- Nb₃Mo₁₃ (Pm3̄m, #221), point defect Ti_Mo (site 3 of 4), 1 out of 26: HSE06 (remark: doubtful) substitution energy -0.4 eV
- Co₈Al₇W (Cmmm, #65), middle dopant pair: EAM (force field) E_int of the pair (< 0 for attraction) 0.151 eV
- C49 hafnium disilicide (Cmcm, #63): SCAN DOS near E_F (about ±0.4 eV) 0.247 states/eV per atom
- TiCu₆Al₆ (C2/m, #12), point defect Cᵢ×, pure-element reservoirs, 26-atom supercell: PBEsol formation enthalpy 1.9 eV
- D022 Pd₃In, point defect Sn_Pd (site 2 of 2), 1 out of 24: r2SCAN (remark: doubtful) substitution energy 0.3 eV
- La₃Cu₂Zn₇ (100) surface (C2/m, #12), t_film = 4.4 Å: r2SCAN surface energy 1.0 J m-2
- CsRhS2 (C2/m): r2SCAN reciprocal of the direction-averaged inverse hole effective mass 1.049 m_0
- CrIrAl₂ (110) surface (Fm3̄m, #225), t_film = 8.5 Å: LDA calculated band gap E_g 0.0 eV